Calculated properties

With DFT-PBEsol, we obtain for Mg2Pb3SSe4 (R3m, No. 160) an E_form of -0.6 eV per atom.
Calculations on CdPb4Se3Te2 (Cm, No. 8) with r2SCAN+rVV10 yield an E_form of -0.6 eV per atom.
With DFT-HSE06, we obtain for magnesium cadmium zinc selenide (Mg3Cd2ZnSe6) (P3m1, No. 156) an E_form of -1.1 eV per atom.
With SevenNet-0 (machine-learned potential), we obtain for barium rhodium silicide (BaRhSi) (P2_13, No. 198) an E_form of -0.8 eV per atom.